r2SCAN+rVV10 predicts that one Xe atom in amorphous organosilicate dielectric (SiCOH) averaging 0.67 methyl groups per silicon atom (simulated as Si₂₇C₁₈O₄₅H₅₄) (at one cell's lowest site, centred 2.93 Å from the nearest atom of the undisturbed glass, closest contact Xe to H 3.29 Å, at rest) (remark: the glass is a bond-switching model) has a q_Bader(Xe) of 0.04 e, a maximum displacement d_max of any glass atom of 0.72 Å and a strain energy stored in the glass of 0.06 eV.
r2SCAN+rVV10 predicts that one Xe atom in amorphous SiOCN containing 11 atomic percent hydrogen (modeled as Si₄₀O₄₀N₁₈C₁₀H₁₄) (at one cell's lowest site, centred 3.18 Å from the nearest atom of the undisturbed glass, closest contact Xe to H 3.20 Å, at rest) (remark: the glass is a bond-switching model) has a q_Bader(Xe) of 0.03 e, a maximum displacement d_max of any glass atom of 0.02 Å and a strain energy stored in the glass of 0.00 eV.
r2SCAN+rVV10 predicts that one Xe atom in organosilicate glass (SiCOH) with CH2 as a quarter of its bridges (modelled as Si32C16O48H32) (at one cell's bottleneck, in a ring of 11 Si, 3 C and 8 O atoms, centred 1.23 Å from the nearest atom of the undisturbed glass, closest contact Xe to H 2.44 Å, at the transition state) (remark: the glass is a bond-switching model) has a q_Bader(Xe) of 0.05 e, a maximum displacement d_max of any glass atom of 1.79 Å and a strain energy stored in the glass of 1.52 eV.
r2SCAN+rVV10 gives one Xe atom in amorphous Si₃₆O₇₅H₆ cell representing SiO₂ with one OH per six silicon atoms (at one cell's lowest site, centred 3.43 Å from the nearest atom of the undisturbed glass, closest contact Xe to O 3.50 Å, at rest) (remark: the glass is a bond-switching model) a q_Bader(Xe) of 0.04 e, a maximum displacement d_max of any glass atom of 0.09 Å and a strain energy stored in the glass of 0.01 eV.